Simulation summary

formula & space group & system & theory & unpaired electron number in the q = +1 state & unpaired electron number in the q = 0 state & unpaired electron number in the q = -1 state \\
\hline
zinc bromide & I4$_{1}$/acd & Cu at the Zn position & r2SCAN+rVV10 with HSE06 band edges & 2 & 1 & 0.00 \\